Computed values

harmonic transition-state theory on RPBE//rev-vdW-DF2 predicts that the reaction CH3C(O)NCH* + O* → CH3C(O)NC* + OH* on Cu(111) has a log10 of the site-normalized forward rate constant in s⁻¹ at unit coverages, 200 °C of 10.2, a log10 of the site-normalized forward rate constant in s⁻¹ at unit coverages, 300 °C of 10.9, a log10 of the site-normalized forward rate constant in s⁻¹ at unit coverages, 400 °C of 11.4 and a log10(k_rev/s⁻¹) at 300 °C, per site at unit coverages of 3.5.